{"formula": "Y2ZnGeN4", "sg": "I-4", "xc": "GGA-PBEsol", "electron effective mass [m_e]": 0.41}
{"formula": "Cd2ZnSeTe2", "sg": "P3m1", "xc": "GGA-PBEsol", "remark": "without LO-TO splitting", "maximum zone-center phonon frequency (no LO-TO splitting) [cm^-1]": 211}
{"formula": "Sc6IrRu3Tl2", "sg": "I4mm", "xc": "GGA-PBEsol", "average DOS within approximately ±0.4 eV of the Fermi level [states/eV per atom]": 0.415, "polycrystalline shear modulus in the Voigt-Reuss-Hill approximation [GPa]": 56.48, "modulus of elasticity (Hill average) [GPa]": 145.7, "maximum zone-centre vibrational frequency of the computational cell [cm^-1]": 321.1, "Sc3Ru2Tl–Sc3Ir2Tl mixing energy (P4/mmm endmembers as reference) [meV/atom]": -13.07, "ν_VRH": 0.289}
{"formula": "Mo2PdIr5", "sg": "Amm2", "xc": "PET-OMAD-S (machine-learned potential)", "bulk modulus K [GPa]": 337}